DFT-r2SCAN predicts that Co4SnSe8 (F-43m) (at 600 K) has a frequency ω at which the normalized cumulative κ_L of 100 nm grains reaches 50% of 51 cm-1 and a frequency ω at which the normalized cumulative κ_L of 100 nm grains reaches 90% of 103 cm-1.
DFT-r2SCAN gives AlLa3S7Zn (P63) (at 600 K) a frequency ω at which the normalized cumulative κ_L of 100 nm grains reaches 50% of 40 cm-1 and a frequency ω at which the normalized cumulative κ_L of 100 nm grains reaches 90% of 112 cm-1.
DFT-r2SCAN gives As2Be (P21/c) (at 600 K) a frequency ω at which the normalized cumulative κ_L of 100 nm grains reaches 50% of 80 cm-1 and a frequency ω at which the normalized cumulative κ_L of 100 nm grains reaches 90% of 168 cm-1.
DFT-r2SCAN predicts that tetragonal double perovskite barium yttrium tantalate (at 300 K) has a frequency ω at which the normalized cumulative κ_L of 100 nm grains reaches 50% of 125 cm-1 and a frequency ω at which the normalized cumulative κ_L of 100 nm grains reaches 90% of 330 cm-1.
r2SCAN+rVV10 gives Ba5PtSe4 (I4/mmm) (at 600 K) a frequency ω at which the normalized cumulative κ_L of 100 nm grains reaches 50% of 54 cm-1 and a frequency ω at which the normalized cumulative κ_L of 100 nm grains reaches 90% of 99 cm-1.
DFT-r2SCAN gives Ir2K3O9Zr (P63/mmc) (at 600 K) a frequency ω at which the normalized cumulative κ_L of 100 nm grains reaches 50% of 68 cm-1 and a frequency ω at which the normalized cumulative κ_L of 100 nm grains reaches 90% of 204 cm-1.
DFT-r2SCAN predicts that CaGaLaO4 (Pnma) (at 300 K) has a frequency ω at which the normalized cumulative κ_L of 100 nm grains reaches 50% of 71 cm-1 and a frequency ω at which the normalized cumulative κ_L of 100 nm grains reaches 90% of 197 cm-1.
r2SCAN+rVV10 gives AgSeSrTe2Y (Cmcm) (at 300 K) a frequency ω at which the normalized cumulative κ_L of 100 nm grains reaches 50% of 41 cm-1 and a frequency ω at which the normalized cumulative κ_L of 100 nm grains reaches 90% of 110 cm-1.
DFT-r2SCAN predicts that Ba3MgNbO9Ta (P3m1) (at 600 K) has a frequency ω at which the normalized cumulative κ_L of 100 nm grains reaches 50% of 78 cm-1 and a frequency ω at which the normalized cumulative κ_L of 100 nm grains reaches 90% of 338 cm-1.
DFT-r2SCAN predicts that Ca2TeO5 (C2/c) (at 600 K) has a frequency ω at which the normalized cumulative κ_L of 100 nm grains reaches 50% of 87 cm-1 and a frequency ω at which the normalized cumulative κ_L of 100 nm grains reaches 90% of 367 cm-1.
DFT-r2SCAN predicts that BaY2O4 (Fd-3m) (at 600 K) has a frequency ω at which the normalized cumulative κ_L of 100 nm grains reaches 50% of 66 cm-1 and a frequency ω at which the normalized cumulative κ_L of 100 nm grains reaches 90% of 171 cm-1.
DFT-r2SCAN predicts that Ca3H2Sn (Cmcm) (at 600 K) has a frequency ω at which the normalized cumulative κ_L of 100 nm grains reaches 50% of 59 cm-1 and a frequency ω at which the normalized cumulative κ_L of 100 nm grains reaches 90% of 217 cm-1.
DFT-r2SCAN gives α-rhodium(III) oxide (at 300 K) a frequency ω at which the normalized cumulative κ_L of 100 nm grains reaches 50% of 142 cm-1 and a frequency ω at which the normalized cumulative κ_L of 100 nm grains reaches 90% of 247 cm-1.
DFT-r2SCAN gives antifluorite lithium oxide (at 300 K) a frequency ω at which the normalized cumulative κ_L of 100 nm grains reaches 50% of 265 cm-1 and a frequency ω at which the normalized cumulative κ_L of 100 nm grains reaches 90% of 452 cm-1.
DFT-r2SCAN gives KO2Sc (R-3m) (at 600 K) a frequency ω at which the normalized cumulative κ_L of 100 nm grains reaches 50% of 138 cm-1 and a frequency ω at which the normalized cumulative κ_L of 100 nm grains reaches 90% of 347 cm-1.
DFT-r2SCAN predicts that beryllium carbide (Be2C) (Fm-3m) (at 600 K) has a frequency ω at which the normalized cumulative κ_L of 100 nm grains reaches 50% of 431 cm-1 and a frequency ω at which the normalized cumulative κ_L of 100 nm grains reaches 90% of 668 cm-1.
r2SCAN+rVV10 predicts that MnNiS4 (C2/m) (at 600 K) has a frequency ω at which the normalized cumulative κ_L of 100 nm grains reaches 50% of 101 cm-1 and a frequency ω at which the normalized cumulative κ_L of 100 nm grains reaches 90% of 169 cm-1.
r2SCAN+rVV10 gives AsHg3ISe4 (P63mc) (at 300 K) a frequency ω at which the normalized cumulative κ_L of 100 nm grains reaches 50% of 21 cm-1 and a frequency ω at which the normalized cumulative κ_L of 100 nm grains reaches 90% of 45 cm-1.
DFT-r2SCAN predicts that AgCr4MnSe8 (F-43m) (at 300 K) has a frequency ω at which the normalized cumulative κ_L of 100 nm grains reaches 50% of 47 cm-1 and a frequency ω at which the normalized cumulative κ_L of 100 nm grains reaches 90% of 122 cm-1.
r2SCAN+rVV10 gives Nb2S9 (P-1) (at 300 K) a frequency ω at which the normalized cumulative κ_L of 100 nm grains reaches 50% of 46 cm-1 and a frequency ω at which the normalized cumulative κ_L of 100 nm grains reaches 90% of 116 cm-1.
DFT-r2SCAN predicts that GaMg2O6Sb (R3) (at 600 K) has a frequency ω at which the normalized cumulative κ_L of 100 nm grains reaches 50% of 101 cm-1 and a frequency ω at which the normalized cumulative κ_L of 100 nm grains reaches 90% of 213 cm-1.
r2SCAN+rVV10 predicts that AuF2 (Cmce) (at 300 K) has a frequency ω at which the normalized cumulative κ_L of 100 nm grains reaches 50% of 61 cm-1 and a frequency ω at which the normalized cumulative κ_L of 100 nm grains reaches 90% of 377 cm-1.
DFT-r2SCAN predicts that O4SSiY2 (Pbcm) (at 600 K) has a frequency ω at which the normalized cumulative κ_L of 100 nm grains reaches 50% of 86 cm-1 and a frequency ω at which the normalized cumulative κ_L of 100 nm grains reaches 90% of 326 cm-1.
DFT-r2SCAN predicts that Bi2BrLuO4 (P4/mmm) (at 600 K) has a frequency ω at which the normalized cumulative κ_L of 100 nm grains reaches 50% of 66 cm-1 and a frequency ω at which the normalized cumulative κ_L of 100 nm grains reaches 90% of 335 cm-1.